Within HSE06+D3, C₁₈H₁₄O₂Se₂ [P1̄, No. 2] (lattice fixed to that of C₁₈H₁₄O₂S₂) is found to have a calculated bandgap energy of 1.4 eV.
ZrNi₂P₂ [I4/mmm, No. 139] was studied in MS-PBEl, where its near-Fermi-level density of states (DOS, window half-width ≈ 0.2 eV) equals 0.326 states/eV per atom.